First-principles data

NaAg2GaF6 (P2_1/c) / r2SCAN / Ag 4d orbital occupancy per atom 10 / centroid of the occupied Ag 4d PDOS (E_VBM = 0) -0.44 eV / Ga 4s orbital occupancy per atom 0.4 / centroid of the occupied Ga 4s PDOS (E_VBM = 0) -6.74 eV / Ga 4p orbital occupancy per atom 0.6 / centroid of the occupied Ga 4p PDOS (E_VBM = 0) -4.93 eV
Cs2CaHg2Se4 (C2/m) / r2SCAN+rVV10 shifted to the HSE06 gap / refractive index at 589 nm for light polarized along c 2.58 / refractive index along a* (λ = 589 nm) 2.82 / refractive index along the b axis at 589 nm 2.87
Ba2PdAg3Sb4 (P-4m2) / r2SCAN+rVV10 / reflectance at a wavelength of 450 nm 42 % / reflectance at a wavelength of 550 nm 38 % / reflectance at a wavelength of 633 nm 32 % / reflectance at a wavelength of 650 nm 34 %
Hf3NiPt2GaAl2 (Amm2) / r2SCAN / average atomic basin volume of hafnium from Bader analysis 13.5 Å³ / average atomic basin volume of nickel from Bader analysis 21.8 Å³ / average atomic basin volume of platinum from Bader analysis 27.3 Å³ / average atomic basin volume of gallium from Bader analysis 16.0 Å³ / average atomic basin volume of aluminum from Bader analysis 8.7 Å³